Calculated properties

At the DFT-r2SCAN level, a defect pair of a native C interstitial and a native C interstitial in 4H-SiC (P6_3mc) (net spin 1 μB at charge +1 and 0 μB at charge 0) (remark: such barriers missed their lab check, and real ones can be far lower) shows a classical barrier for electron capture at charge state +1 (configuration-coordinate diagram) of 1.51 eV, a Marcus electron-capture barrier, q = +1 of 1.71 eV and a Marcus barrier for hole capture in charge state 0 of 0.01 eV. At the TASK on r2SCAN geometries level, In2O3 (Ia-3) with P on 6.25% of the In sites (1.9×10²¹ cm⁻³) (periodic array of neutral dopants, site beside 6 O, at the undoped r2SCAN lattice, site symmetry 2, no spin-orbit coupling) (remark: not checked against measurements; the host is distorted throughout the cell) shows a height of the Fermi level above the conduction band bottom in the undoped crystal with the same free-electron density and a uniform neutralising background of 2.258 eV. According to LAK ΔSCF on r2SCAN geometries, an O atom (neighbours Zn at 1.87 Å (which has 4 O), Zn at 2.05 Å (4 O), In at 2.12 Å (6 O), In at 2.13 Å (6 O); 3.88 Å from the defect) at an O vacancy holding one H (charge +1; as H on metal; the missing O was bonded to 5 Zn; nearest metals Zn at 1.9 Å, Zn at 2.0 Å, Zn at 2.1 Å, Zn at 2.4 Å and Zn at 2.5 Å) in amorphous In-Zn-O with In:Zn = 1:2 (remark: not checked against measurements; a learned potential made the glass; without the cell's charged background, about 0.2 eV higher per unit of positive charge) has an O 1s BE shift vs. mean O BE of the defect-free film of 0.03 eV. According to DFT-PBEsol, the band of the up-and-down vibration of H bonded to three Ru (mixed with the in-plane vibration of H bonded to three Ru; one mode per cell) at the reacting site after the step BH3 → BH2* + H* on clean Ru(0001) surface (1.0 nm² cell) (remark: not checked against measurements; the product may have lower forms) has an IIR per cell (E ⊥ surface) of 0.0 km/mol.